Simulation summary

1. α-cristobalite SiO$_2$(101) at a single-silanol coverage of 4.9 groups/nm², etch step (*NH)SiF(CH3)2 + H2O(g) → *NH2 + SiF(CH3)2(OH)(g) (H2O breaking the last Si-N back bond), 1.63 nm² cell: r2SCAN+rVV10 (remark: this method missed its lab check on barriers) energy barrier from the adsorbed reactants to the transition state 1.17 eV, transition-state energy relative to the separated reactants 0.58 eV, backward activation energy E$_a$,b (adsorbed products as reference) 1.32 eV
2. 1,3-cyclohexadiene/Rh(100) adsorption system, chd: 1,3-cyclohexadiene: rev-vdW-DF2 ΔE$_{ZPE}$ upon adsorption -0.03 eV, Bader net charge Q$_{ads}$ -0.11 e, ΔΦ$_{ads}$ at an area of 1.16 nm² per adsorbate -0.88 eV, maximum harmonic vibrational wavenumber of the adsorbate 3056 1/cm
3. fluorinated α-Al2O3(0001), with 10.2 F per nm², reaction Al* + 3 F* + 2 Hacnac(g) → Al vacancy + AlF(acnac)2(g) + 2 HF(g) (acnac = 4-iminopent-2-en-2-olate) at a top Al atom (originally bonded to 3 F and 3 O), in a rebuilt form of the surface, 1.37 nm² cell: r2SCAN+rVV10 (remark: this method missed its lab check on which materials etch; the surface has many rebuilt forms, and lower ones may exist) ΔE$_{rxn}$ per atom removed (overall reaction) 3.90 eV
4. H-covered Si(001)-2×1, reaction CH3(g) + H* → CH4(g) (abstraction by a radical) at a surface Ge atom next to Ge, 2.36 nm² cell: r2SCAN+rVV10 (remark: its k-points omit Γ, so the gap may be too wide) E$_{LUMO}$ − E$_{vac}$ of the slab after reaction, with any gaseous byproduct removed -4.11 eV
5. amorphous InGaZnO_x (In/Ga/Zn molar ratio 2/3/1), O atom (bonded to 4 In at 2.17 to 2.23 Å), defect-free, quenched sample 7: DFT-r2SCAN (remark: such values missed their lab check; a learned potential made the glass) electric quadrupole coupling constant C_Q of the O-17 nucleus 1.06 MHz, asymmetry parameter of the nuclear quadrupole interaction 0.33
6. Ga substituting for one Si atom at a depth of 5.0 Å in Ni/Si-terminated NiSi(010), axes b < a < c: BEEF-vdW on rescaled rev-vdW-DF2 geometries (remark: the same calculation in rev-vdW-DF2 missed its lab check on pure metals) ΔE for host + GaH$_3$(g) → host with Ga in place of one Si + 3/2 H$_2$(g) + Si(s) -1.05 eV
7. 4-layer InSe with stacking sequence AbbA-BccB-AbbA-BccB, sites lettered from the bottom, anions in capitals: rev-vdW-DF2 (remark: not checked against measurements; sensitive to the choice of valence shells) interlayer E$_{bind}$ (per interface) 15.87 meV/Å^2
8. an intermediate of the gas-phase ligand exchange WO(CH3)Cl3 + Al(CH3)3 → WO(CH3)2Cl2 + Al(CH3)2Cl, singlet, with both the old and the new bonds: ωB97X-D3(BJ) d(Al–Cl) for the bond formed by the reaction 2.26 Å, bond order (Mayer) of the Al–Cl bond formed on going from reactants to products 0.61
9. unmodified NiAl (110) surface, ordered monolayer of the phosphonic acid C10H6F17O3P (R-PO(OH)2 → RPO3H* + ½ H2, R = 1H,1H,2H,2H-perfluorodecyl), 3.46 molecules per nm², 2 per cell: rev-vdW-DF2 (remark: this kind of calculation missed its lab check) molecular layer thickness, taken as the vertical distance from the uncoated surface's top atom to the layer's top atom, H not counted 15.1 Å
10. monoclinic ZrO2 in P21/c, Ti on Zr's site next to a vacancy of O, charge -1, spin 1/2, on the O site with 3 Zr at a mean 2.09 Å, about C1 symmetry, nucleus: Zr with 6 O at 2.04 to 2.29 Å, 3.36 Å from the atom with the most spin: r2SCAN on HSE06 geometries Voronoi atomic spin population ρ -0.060 electrons
11. the reaction RuF5(g) + 4/3 Al(CH3)3(g) → RuAl(s) + 1/3 AlF3(g) + 4 CH3F(g): r2SCAN+rVV10//rev-vdW-DF2 (remark: this method missed its lab check, putting depositions too far uphill) reaction energy (electronic) -4.81 eV, ΔG$_{rxn}$ (200 °C, each gas at 1 bar) -5.45 eV, ΔG$_{rxn}$ (300 °C, each gas at 1 bar) -5.62 eV, ΔG$_{rxn}$ (400 °C, each gas at 1 bar) -5.76 eV
12. AlN, B–Ge defect pair (B$_{Al}$–Ge$_{Al}$), charge +1: DFT-r2SCAN (remark: such values missed their lab check) initial-state N 1s BE shift vs. pristine bulk (one atom, 1.0 Å from defect center) 1.66 eV, initial-state N 1s BE shift vs. pristine bulk (one atom, 2.1 Å from defect center) 1.23 eV, N 1s binding-energy shift from the defect-free crystal in the initial-state approximation (average of 2 atoms 2.2 Å from the defect center) 0.90 eV, initial-state N 1s BE shift vs. pristine bulk (one atom at 3.0 Å from the defect center, lower-valued of 2 distinct environments there) 0.78 eV, initial-state ΔE$_B$(N 1s) w.r.t. perfect crystal (avg. of 2 atoms at r = 3.0 Å from defect center, higher-valued of 2 site types at this r) 1.37 eV
13. grain boundary diffusion of H along the Σ5 (310)[001] symmetric tilt grain boundary in fcc Cu: DFT-r2SCAN (remark: this method missed its lab check) segregation energy relative to the most stable site in bulk Cu (negative = favourable) -0.23 eV
14. one B atom on free-standing pristine monolayer 1H-WS2, where it lands: r2SCAN+rVV10 (remark: bonds of the sheet break open) net magnetic moment 1 μB
15. amorphous GaZnO_x (Ga/Zn = 1/2), O atom (bonded to 3 Ga; 2.73 Å from the defect) at an O vacancy (charge 0; the missing O was bonded to 1 Ga and 2 Zn; nearest metals Zn at 1.3 Å, Ga at 1.6 Å, Zn at 2.2 Å, Zn at 3.4 Å and Ga at 3.4 Å): DFT-r2SCAN (remark: such values missed their lab check; a learned potential made the glass) electric quadrupole coupling constant C_Q of the O-17 nucleus 4.91 MHz, asymmetry parameter of the nuclear quadrupole interaction 0.50
16. clean W(110), Cl atom (bonded to Si, and to W of the surface) of intact adsorbed SiH2Cl2, coverage 0.88 per nm²: r2SCAN ΔSCF on r2SCAN+rVV10 geometries (remark: its lab check passed, but had no case like this; at best metastable, as a reacted form is lower) Cl 2p3/2 binding energy (referenced to the Fermi level, calibrated to one measured line) 198.89 eV
17. CH$_3$CH$_2$OH* → CH$_3$CHOH* + H* on Mo(110) already carrying 10.7 × 10¹⁴ O adatoms/cm², 1.12 nm² cell: r2SCAN+rVV10//rev-vdW-DF2 (remark: the same calculation in rev-vdW-DF2 missed its lab check on clean surfaces' barriers; the layer has a lower arrangement that the search missed) forward barrier E$_a$,fwd, referenced to the adsorbed reactant 1.27 eV, transition-state energy relative to that on the clean surface, both referenced to the gas phase 0.31 eV
18. atomic hydrogen incorporated interstitially just below the Si-terminated (021) facet of ZrSi$_2$, axes c < a < b, 1.6 H atoms/nm², most stable site up to 2.58 Å deep: RPBE on rescaled rev-vdW-DF2 geometries (remark: the same calculation in rev-vdW-DF2 missed its lab check on pure metals) ΔE$_{abs}$ for ½ H$_2$(g) → H(abs) (exothermic negative) 0.52 eV, energy referenced to hydrogen adsorbed on the surface 0.89 eV
19. amorphous InZnO_x (In/Zn = 1/1), Zn atom (bonded to 5 O; to 4 O without the defect; 3.30 Å from the defect) at interstitial H (charge -1; as a hydroxyl; nearest metals Zn at 2.3 Å, In at 2.5 Å, Zn at 2.5 Å, Zn at 2.7 Å and In at 3.0 Å): DFT-r2SCAN (remark: not checked against measurements; a learned potential made the glass; it may ionize in a larger cell; metals trap two of the electrons, and in HSE06 such forms are almost never as stable as charge +1; includes a lasting rearrangement of the glass; without the cell's charged background, about 0.2 eV higher per unit of positive charge; with the core hole its sign may differ) Zn 1s binding energy shift in the initial-state approximation, relative to the Zn mean in the pristine film -0.16 eV, Zn 1s BE shift (initial state only, same atom, defective minus pristine) -0.17 eV
20. amorphous InGaO_x (In/Ga = 3/1), Ga atom (bonded to 5 O; 2.69 Å from the defect) at an O vacancy with one H 3.6 Å away (charge -1; as H on metal; the missing O was bonded to 3 In and 1 Ga; the metals nearest to the vacant site are Ga at 1.3 Å, In at 1.7 Å, In at 2.6 Å, In at 2.6 Å and In at 3.7 Å): LAK on r2SCAN geometries (remark: such values missed their lab check; a learned potential made the glass; metals trap two of the electrons, and in HSE06 such forms are almost never as stable as charge +1; the sign means little, as η is near 1) ⁷¹Ga QCC (C_Q) 15.7 MHz
21. heavily doped InP (F-43m) with 1.56% substitution of In by C ([C] = 3.1×10²⁰ cm⁻³), periodic array of neutral dopants, at the undoped r2SCAN+rVV10 lattice, site symmetry 3m, no spin-orbit coupling: LAK on r2SCAN geometries (remark: not checked against measurements; another form is close in energy, and other methods may prefer it) valence-band shift ΔE$_v$ relative to the undoped crystal, aligned at the host cores 0.002 eV, fraction of spectral weight preserved at the valence band edge 80 %, C character of the VBM 0.8 %, valence band edge spin splitting (minority minus majority) 0.023 eV
22. HCOOH adsorbed on aminated monoclinic HfO$_2$(001), with 3.8 bridging NH$_2$ and 3.8 bridging OH per nm², coverage 0.95 per nm², intact: r2SCAN+rVV10 (remark: the surface is metastable, as it has a lower form; at best metastable, as a reacted form is lower in r2SCAN+rVV10) d$_{min}$(O_ads-Hf_surf) 2.38 Å, shortest H···acceptor distance in an O-H···O hydrogen bond from the adsorbate 1.57 Å, largest change in d(O–H) from the free to the adsorbed molecule 0.057 Å, largest change in d(C–O) from the free to the adsorbed molecule -0.043 Å, largest change in d(C–H) from the free to the adsorbed molecule -0.003 Å
23. C in Fd$\bar{3}$m, No. 227, In on a lattice site (In$_{C}$), charge +1, spin 1, about C3v symmetry, nucleus: C with 4 C at 1.51 to 1.55 Å, 2.27 Å from the atom with the most spin, mean of 3 alike: r2SCAN on HSE06 geometries Voronoi atomic spin population ρ 0.033 electrons
24. InAlP$_2$ in space group P-4m2 doped to 6.8×10²⁰ cm⁻³ with Te on the P sublattice (3.12% of sites), ordered alloy, periodic array of neutral dopants, at the undoped r2SCAN lattice, no spin-orbit coupling: LAK on r2SCAN geometries (remark: the same calculation in HSE06 missed its lab check) optical effective mass along the c axis (undoped host, rigid bands, same electron concentration) 0.363 m_e, basal-plane (⊥ c) electron conductivity mass of the pristine host under equivalent rigid-band n-type doping 0.534 m_e